{"formula": "hydroxylated monoclinic HfO2(-111), with 2.3 terminal OH and 2.3 bridging OH per nm²", "case": "C atom (in C3NiO3; bonded to O and Ni; one of 2 alike) of the adsorbed product of the step Ni(CO)4 → Ni(CO)3* + CO, coverage 0.76 per nm²", "xc": "HSE06 ΔSCF on r2SCAN+rVV10 geometries", "remark": "not checked against measurements; the product may have lower forms; less sure, as electrons probably drifted into a level that the hole pulls down", "C 1s binding energy shift relative to C bonded to O and Ni in gas-phase Ni(CO)4 [eV]": -1.55}
{"formula": "bare W(110)", "case": "C atom (in C2H6N; bonded to 3 H and N; one of 2 alike) of the adsorbed product of the step Ti(NMe2)4 → Ti(NMe2)3* + NMe2*, coverage 0.88 per nm²", "xc": "RPBE ΔSCF on r2SCAN+rVV10 geometries", "remark": "not checked against measurements; the product may have lower forms", "core-level C 1s binding-energy shift (relative to C bonded to 3 H and N in gaseous Ti(NMe2)4, a mean over 8 such atoms, after adding the adsorbate-free surface's work function) [eV]": -0.76}
{"formula": "amorphous Si3N4 with surface densities of 4.3 F per nm² and 4.3 NH per nm²", "case": "C atom (bonded to 2 C and N) of intact adsorbed aniline, surface coverage 0.86 nm⁻²", "xc": "PBEsol ΔSCF on r2SCAN+rVV10 geometries", "remark": "not checked against measurements; one small patch, and a learned potential made the glass; the surface is metastable, as it has a lower form", "C 1s XPS chemical shift with respect to aniline in the gas phase (C bonded to N and 2 C) [eV]": -0.13}
{"formula": "C", "sg": "Fd-3m", "case": "O on C's site next to S on C's site, charge +2, atom: C with 3 C at 1.51 to 1.54 Å and 1 O at 1.52 Å, 1.5 Å from the defect", "xc": "r2SCAN ΔSCF", "remark": "such values missed their lab check; one k-point can split like atoms by about 0.3 eV", "C 1s XPS chemical shift relative to the defect-free host [eV]": 3.52, "initial-state contribution to the C 1s core-level shift relative to the perfect crystal [eV]": 3.55, "final-state relaxation contribution to the C 1s BE shift from the perfect-lattice value [eV]": -0.03}
{"formula": "Si(100)-(2×1) with the dangling bond of every dimer atom saturated by one F", "case": "C atom (in C8H24N4Ta; bonded to 3 H and N; one of 8 alike) of reacted Ta(NMe2)5 (split into C8H24FN4Ta (with F from the slab, with no bond to the surface) and C2H6N (on Si)), surface coverage 0.85 nm⁻²", "xc": "r2SCAN ΔSCF on r2SCAN+rVV10 geometries", "remark": "not checked against measurements; other products may be lower", "ΔEb C 1s relative to C bonded to 3 H and N in PDMAT vapor [eV]": 0.38, "initial-state part of the C 1s shift (relative to C bonded to 3 H and N in gaseous Ta(NMe2)5) [eV]": 1.23, "final-state (screening) part of the C 1s shift (relative to C bonded to 3 H and N in gaseous Ta(NMe2)5) [eV]": -0.85}
{"formula": "clean TiN(100) slab", "case": "C atom (bonded to H and 2 C, and to Ti of the surface; one of 2 alike) of intact adsorbed benzaldehyde, surface coverage 0.86 nm⁻²", "xc": "PBEsol ΔSCF on r2SCAN+rVV10 geometries", "remark": "not checked against measurements", "core-level C 1s binding-energy shift (relative to C bonded to H and 2 C in gaseous benzaldehyde, a mean over 2 such atoms, after adding the adsorbate-free surface's work function) [eV]": -3.70}
{"formula": "4H-SiC", "sg": "P63mc, no. 186", "case": "complex formed by a sulfur-on-carbon substitution and a carbon vacancy, 4H polytype, charge +2, on the C site with 4 Si at 1.89 Å and the C site with 4 Si at 1.88 to 1.90 Å, atom: C with 4 Si at 1.88 to 1.94 Å, 3.0 Å from the defect", "xc": "PBEsol ΔSCF on r2SCAN geometries", "remark": "such values missed their lab check", "C 1s BE shift referenced to the same crystallographic site in the pristine host [eV]": 0.91, "C 1s core-level shift with respect to the site-averaged pristine bulk value [eV]": 0.93}
{"formula": "(101) face of alpha-cristobalite SiO2 carrying 4.9 hydroxyls per square nanometre as single silanols", "case": "C atom (in C4H9O2Sb; bonded to 2 H, O and C) of the adsorbed product of the step O-Sb(OEt)2* + H → O-Sb(OEt)(OCHMe)* + H2 (earlier: Sb(OEt)3 binds at O-H and loses OEt as EtOH), surface coverage 0.61 nm⁻²", "xc": "PBEsol ΔSCF on r2SCAN+rVV10 geometries", "remark": "not checked against measurements; the product may have lower forms; less sure, as electrons probably drifted into a level that the hole pulls down", "core-level C 1s binding-energy shift (relative to C bonded to 2 H, O and C in gaseous Sb(OEt)3) [eV]": 0.28}
{"formula": "Ru(0001)-(2×2) with 0.25 ML of O in hcp sites", "case": "C atom (in C7H9Ru; bonded to H, 2 C and Ru; one of 4 alike) of the adsorbed product of the step Ru(EtCp)2 → Ru(EtCp)* + EtCp*, surface coverage 0.99 nm⁻²", "xc": "RPBE ΔSCF on r2SCAN+rVV10 geometries", "remark": "not checked against measurements; the product may have lower forms", "core-level C 1s binding-energy shift (relative to C bonded to H, 2 C and Ru in gaseous Ru(EtCp)2, the lower in binding energy of 2 such, after adding the adsorbate-free surface's work function) [eV]": 0.11}
{"formula": "non-crystalline Al2O3 carrying 7.2 OH per nm² of surface", "case": "C atom (bonded to 3 H and O; C-O 1.47 Å; one of 2 alike) of intact adsorbed SiPh(OMe)3, surface coverage 0.45 nm⁻²", "xc": "r2SCAN ΔSCF on r2SCAN+rVV10 geometries", "remark": "not checked against measurements; one small patch, and a learned potential made the glass; the surface is metastable, as it has a lower form", "C 1s binding energy shift with respect to C bonded to 3 H and O in gaseous PhSi(OMe)3 [eV]": -0.01, "initial-state part of the C 1s shift (relative to C bonded to 3 H and O in gaseous SiPh(OMe)3) [eV]": 0.94, "final-state (screening) part of the C 1s shift (relative to C bonded to 3 H and O in gaseous SiPh(OMe)3) [eV]": -0.95}